First-principles data

α-quartz silicon(IV) oxide (P3221), Al–Li complex (Al_Si–Li_i), charge -1, spin 1/2, about C1 symmetry, nucleus: O with 2 Si at 1.60 to 1.63 Å, 3.63 Å from the atom with the most spin | DD-PBE0 on HSE06 geometries (remark: this charge is never the stable one) | ¹⁷O isotropic hyperfine coupling constant -26.8 MHz | uniaxial hyperfine constant b of the oxygen-17 nucleus (A∥ = a + 2b) -4.16 MHz | nuclear quadrupole coupling constant of ¹⁷O -5.44 MHz | Voronoi spin population of the atom 0.034 electrons
C6H5NH2 adsorbed on clean GaSb(110), coverage 0.63 per nm², intact | r2SCAN+rVV10 | deformation energy of the surface 0.15 eV | E_def(adsorbate) 0.06 eV | interaction energy between the deformed adsorbate and the deformed surface -1.43 eV | adsorption energy contribution from nonlocal vdW correlation -0.30 eV
wurtzite aluminium nitride (P63mc), Ag substituting for Al, net spin 1 μB at charge -1 and 0 μB at charge -2 | HSE (remark: the carrier changes its orbital on the way; such barriers missed their lab check, and real ones can be far lower) | Marcus barrier for electron capture in charge state -1 2.44 eV | Marcus barrier height for hole trapping at the defect with charge -2 1.25 eV
bare (110) surface of RuAl, ordered monolayer of the carboxylic acid C8H8O2 (R-COOH → RCOO* + ½ H2, R = benzyl), 3.99 molecules per nm², 2 per cell | rev-vdW-DF2 (remark: r2SCAN+rVV10's magnetism here may be an artefact) | mean count of surface attachment bonds 2 per molecule | mean bond length between adsorbate O and surface Al 1.90 Å | mean bond length between adsorbate O and surface Ru 2.13 Å
amorphous TeO2 network, reaction Te-O + NH3 → Te-NH2 + H-O of one molecule with one Te-O bond, at one 1.95 Å bond picked for a low transition state, with the attacked Te bonded to 4 O, and the leaving O to 2 Te at an angle of 134° to the bond | PBE0-D3(BJ) on r2SCAN+rVV10 geometries (remark: barely checked against measurements; a learned potential made the glass; probably about 0.2 eV too low, to judge by coupled cluster on molecules; leaves out any barrier to the bond's final parting) | TS energy (relative to the isolated molecule and bare glass) 0.55 eV | energy barrier relative to the most stable pre-reaction complex at the bond 0.53 eV
indium zinc oxide (amorphous, 1 In per 3 Zn), Zn atom (with a share of the trapped electrons; neighbours O at 1.94, 2.08 and 2.11 Å; nearest metal Zn at 2.45 Å; 2.38 Å from the defect) at interstitial H (charge -1; as a hydroxyl; nearest metals Zn at 2.4 Å, Zn at 2.4 Å, Zn at 2.7 Å, Zn at 2.8 Å and Zn at 2.9 Å) | LAK ΔSCF on r2SCAN geometries (remark: not checked against measurements; a learned potential made the glass; it may ionize in a larger cell; metals trap two of the electrons, and in HSE06 such forms are almost never as stable as charge +1; includes a lasting rearrangement of the glass; without the cell's charged background, about 0.2 eV higher per unit of positive charge) | ΔEB(Zn 2p) with respect to the pristine-film Zn average -0.18 eV
monoclinic HfO2 (P21/c), Al on Hf's site next to a vacancy of O, on the O site with 4 Hf neighbours at a mean 2.20 Å, net spin 1 μB at charge 0 and 0 μB at charge -1, in a metastable form at charge 0 | r²SCAN (remark: the host also self-traps holes; such energies were too low in their lab check) | vertical emission energy for radiative capture of a hole by the defect in charge state -1 2.45 eV | vertical absorption energy for exciting a valence band electron to the defect at charge 0 4.33 eV
gaseous AsH2(NiPr2), name: (diisopropylamino)arsine | G0W0@ωB97X-D3(BJ)//ωB97X-D3(BJ) | ionisation energy of occupied level 1, counted from the highest, degenerate levels grouped 8.2 eV | ionisation energy of occupied level 2, counted from the highest, degenerate levels grouped 9.5 eV | ionisation energy of occupied level 3, counted from the highest, degenerate levels grouped 11.6 eV | ionisation energy of occupied level 4, counted from the highest, degenerate levels grouped 12.0 eV | ionisation energy of occupied level 5, counted from the highest, degenerate levels grouped 12.4 eV | ionisation energy of occupied level 6, counted from the highest, degenerate levels grouped 12.8 eV
amorphous In-Zn oxide (In:Zn = 1:5), O atom (bonded to 1 In and 3 Zn; 3.79 Å from the defect) at interstitial H (charge -1; as a hydroxyl; nearest metals Zn at 2.5 Å, Zn at 2.5 Å, Zn at 2.5 Å, Zn at 2.6 Å and Zn at 3.1 Å) | HSE06 on r2SCAN geometries (remark: such values missed their lab check; a learned potential made the glass; it may ionize in a larger cell; metals trap two of the electrons, and in HSE06 such forms are almost never as stable as charge +1) | oxygen-17 quadrupolar coupling C_Q -2.66 MHz
C (Fd-3m), Ag on C's site, charge -1, spin 1, about C3v symmetry, nucleus: C with 4 C at 1.51 to 1.55 Å, 3.98 Å from the atom with the most spin, mean of 3 alike | DD-PBE0 on HSE06 geometries | isotropic ¹³C hyperfine coupling constant 12.2 MHz | b(¹³C) (where A∥ = a + 2b) 1.41 MHz | Voronoi spin population of the atom 0.022 electrons
O adsorbed on clean Pd(111), coverage 7.6 nm⁻², reaction H2O(g) → O(surface) + H2(g), 0.79 nm² cell | RPBE//r2SCAN+rVV10 (remark: r2SCAN+rVV10 missed its lab check; a rebuilt layer, which a real surface needn't reach; its electronic state is in doubt; r2SCAN+rVV10's magnetism here may be an artefact) | mean differential reaction energy over the range from zero to this coverage 1.82 eV
gaseous RuF(CO)3, name: tricarbonylfluororuthenium | G0W0@ωB97X-D3(BJ)//ωB97X-D3(BJ) (remark: not checked against measurements) | ionisation energy of occupied level 1, counted from the highest, degenerate levels grouped 9.2 eV | ionisation energy of occupied level 2, counted from the highest, degenerate levels grouped 9.6 eV | ionisation energy of occupied level 3, counted from the highest, degenerate levels grouped 9.8 eV | ionisation energy of occupied level 4, counted from the highest, degenerate levels grouped 10.0 eV | ionisation energy of occupied level 5, counted from the highest, degenerate levels grouped 10.3 eV | ionisation energy of occupied level 6, counted from the highest, degenerate levels grouped 12.5 eV